Compound	Symmetry	Method	Result
hexagonal close-packed aluminium	-	DFT-LDA	density of states within about 0.2 eV of the Fermi level 0.406 states/eV per atom; mean Fermi velocity 15.11 10⁵ m/s
CsAuCdTe2	Cmme	DFT-LDA	formation energy -0.52 eV/atom